| crystal | symmetry | system | functional | remark | magnetic moment per 16-atom cell at 0% tensile strain [Bohr magnetons] | magnetic moment per 16-atom cell at 1% tensile strain [Bohr magnetons] | magnetic moment per 16-atom cell at 2.5% tensile strain [Bohr magnetons] | magnetic moment per 16-atom cell at 5% tensile strain [Bohr magnetons] | magnetic moment per 16-atom cell at 6.2% tensile strain [Bohr magnetons] | magnetic moment per 16-atom cell at 7% tensile strain [Bohr magnetons] |
|---|---|---|---|---|---|---|---|---|---|---|
| TiN (titanium(III) nitride) | Fm3̄m, #225 | ordered alloy with Cr substituting for 1 of 8 Ti atoms, neutral Ti7CrN8 cell of symmetry Fm-3m, in tension along [100], other stresses relaxed | DFT (r2SCAN) | the magnetic moment jumps along the path | 0.98 | 0.98 | 0.99 | 1.06 | 1.14 | 1.24 |